We ran r2SCAN meta-GGA on FeCoGaAl in Pmmm and found that its ε′(633 nm) is 0.62 and its optical dielectric constant (imaginary part, 633 nm) is 17. We ran r2SCAN+rVV10 shifted to the HSE06 gap on ZnH₂SBr₂ in Cmc2₁ and found that its direct absorption onset at α = 1 μm⁻¹ is 4.24 eV, its theoretical E_onset − Eg is 0.22 eV, its direct absorption onset at α = 10 μm⁻¹ is 4.63 eV, its absorption coefficient at 589 nm from direct transitions is 0.00 per μm and its ideal PCE at 0.5 μm absorber thickness (direct transitions only) is 0.0 %. We ran r2SCAN+rVV10 on NpZrS₄ in C2/m and found that its atomic volume is 25 Å³/atom. When K₃NaFeCl₆ in C2/m is calculated with r2SCAN+U+rVV10, the me* (DOS) is 10 m_0, the electron effective density of states (Nc) at room temperature is 8e+20 per cm³, the gap to the next-higher conduction band in the same spin channel is 0.18 eV, the hole density-of-states effective mass is 20 m_0, the effective valence band density of states (300 K) is 2.3e+21 per cm³ and the E(VB) − E(VB−1) in the spin channel of the valence-band maximum is 0.45 eV. When CsKNaI₃ in P2₁/m is calculated with r2SCAN+rVV10, the ΔEf is -1.6 eV per atom. When PtSc₇Br₁₂ in R3̄ is calculated with r2SCAN+rVV10, the total magnetic moment per atom is 0.1 μB/atom. We ran r2SCAN meta-GGA on Zr₅Mn₄Al in Pmmm and found that its elastic tensor component C11 is 149 GPa, its elastic tensor component C12 is 67.0 GPa, its elastic tensor component C13 is 52.8 GPa, its elastic tensor component C22 is 133 GPa, its elastic tensor component C23 is 68.8 GPa and its elastic tensor component C33 is 156 GPa. We ran r2SCAN meta-GGA on SrBiO3 in C2/c and found that its energy separation between the two highest valence bands is 0.12 eV. We ran r2SCAN meta-GGA on Cu₃FeCr₈Se₁₆ in P4̄m2 and found that its density of states at the Fermi energy is 0.23 per eV per atom. We ran r2SCAN meta-GGA on ScMgAgAu in F4̄3m and found that its avg. Bader charge (Sc) is 1.61 e, its avg. Bader charge (Mg) is 1.57 e, its avg. Bader charge (Ag) is -1.17 e and its avg. Bader charge (Au) is -2.01 e. We ran r2SCAN shifted to the HSE06 gap on MgMn2S4 in Imma and found that its refractive index along the a axis at 589 nm is 4.30, its real part of the refractive index for E ∥ b at 589 nm is 3.23 and its refractive index n in the crystallographic c direction at λ = 589 nm is 3.30. When V₂Co₃Pt₃ in Pmmm is calculated with r2SCAN meta-GGA, the total magnetic moment per atom is 0.1 μB/atom. When Pb2Cu(OH)4Cl2 in P4mm is calculated with r2SCAN+rVV10, the bulk modulus is 41 GPa. When NbRhZn in P6̄2m is calculated with r2SCAN meta-GGA, the ε2^inter(3 eV) is 20 and the ε2^inter(5 eV) is 12. When Zr₂Fe₁₂P₇ in P6̄ is calculated with r2SCAN meta-GGA, the highest spin moment in any atom-centred sphere is 2.36 μB. We ran r2SCAN meta-GGA on Ni₅RhIn₃Sn₃ in Pmm2 and found that its ρ × λ (worst axis) is 36.4 ×10⁻¹⁶ Ω m². We ran r2SCAN+rVV10 on In₃ThI₇ in Cm and found that its theoretical band gap is 2.1 eV. When Cu₂P in Fm3̄m is calculated with r2SCAN meta-GGA, the ε2^inter(0.5 eV) is 23, the ε2^inter(0.75 eV) is 4.2, the ε2^inter(1 eV) is 1.6, the ε2^inter(1.25 eV) is 0.86, the ε2^inter(1.5 eV) is 0.55 and the ε2^inter(2 eV) is 0.20. When FePtAl in Cmcm is calculated with r2SCAN meta-GGA, the ε2^inter(0.5 eV) is 34, the ε2^inter(0.75 eV) is 29, the ε2^inter(1 eV) is 28, the ε2^inter(1.25 eV) is 26, the ε2^inter(1.5 eV) is 25 and the ε2^inter(2 eV) is 17. When ScTaS₄ in C2/m is calculated with r2SCAN+rVV10, the energy above hull (E_hull) is 20 meV/atom, the cohesion energy is 5.67 eV per atom, the density is 4.62 g/cm3 and the formation energy with SOC is -1.524 eV per atom. We ran r2SCAN meta-GGA on YHfCu₂ in P4/mmm and found that its yttrium 4d density of states at the Fermi energy per eV per yttrium atom is 0.88, its hafnium 5d density of states at the Fermi energy per eV per hafnium atom is 1.31 and its copper 3d density of states at the Fermi energy per eV per copper atom is 0.15. When CaRu2B2 in C2/c is calculated with r2SCAN meta-GGA, the ħω_p is 2.24 eV, the square root of the mean-square Fermi velocity is 2.56 ×10⁵ m/s, the ρ0 × λ is 28.5 ×10⁻¹⁶ Ω m², the minimum unscreened plasma frequency is 1.97 eV, the maximum plasma energy ħω_p is 2.62 eV and the ρλ product along the best axis is 21.3 ×10⁻¹⁶ Ω m². We ran r2SCAN+rVV10 on SnAs4Se7 in P-3m1 and found that its energy separation between the two highest valence bands is 0.23 eV. When the 121Sb Mössbauer spectrum of ScVCo₂Sb₂ in Pmn2₁ is calculated with r2SCAN meta-GGA, the mean isomer shift δ with respect to InSb is 2.78 mm/s.